Calculated properties

With PBEsol+D3, we obtain for a (001) slab of CsHg2GaTe4 in I222, #23 (18.9 Å thick film) (remark: doubtful: it includes the strain energy of another functional's geometry) a surface energy σ of 0.26 J m-2.
With r2SCAN meta-GGA, we obtain for a (11-20) slab of LaNiGe in P63/mmc, #194 (6.2 Å thick film) a surface energy σ of 1.37 J m-2.
With DFT (PBEsol), we obtain for a (11-20) slab of BaPdAg2 in R-3m, #166 (4.6 Å thick film) a surface energy σ of 0.81 J m-2.
Calculations on a (010) slab of Cu2CdSiS3Se in Cm, #8 (3.9 Å thick film) with r2SCAN meta-GGA yield a surface energy σ of 0.52 J m-2.
Calculations on a (100) slab of ordered Sn0.5Ge0.5Te in Fdd2, #43 (19.4 Å thick film) with MACE-MPA-0 (machine-learned potential) yield a surface energy σ of 0.28 J m-2.
With r2SCAN meta-GGA, we obtain for the (100) surface of TaV2Co5 in I4/mmm (5.4 Å film) (remark: doubtful: it includes the strain energy of another functional's geometry) a surface energy σ of 2.78 J m-2.
Calculations on a (110) slab of VMo in Pm-3m, #221 (12.9 Å thick film) with LDA (VWN) (remark: doubtful: it includes the strain energy of another functional's geometry) yield a surface energy σ of 3.12 J m-2.
Calculations on a (11-20) slab of La2CoRhO6 in R-3, #148 (11.2 Å thick film) with DFT (PBEsol) (remark: doubtful) yield a surface energy σ of 1.04 J m-2.
Calculations on the (100) surface of Cs2Te3 in Immm (6.6 Å film) with PET-MAD-S 1.6 (machine-learned potential) yield a surface energy σ of 0.40 J m-2.
With r2SCAN+SOC, we obtain for a (11-20) slab of RbY2TlS4 in P-6m2, #187 (6.0 Å thick film) (remark: doubtful: it includes the strain energy of another functional's geometry) a surface energy σ of 0.73 J m-2.
Calculations on a (110) slab of ZrRuFeSn in F-43m, #216 (8.9 Å thick film) with DFT (PBEsol) yield a surface energy σ of 2.04 J m-2.
With SCAN, we obtain for a (110) slab of BeCdSe2 in I-42d, #122 (4.0 Å thick film) (remark: doubtful: it includes the strain energy of another functional's geometry) a surface energy σ of 0.36 J m-2.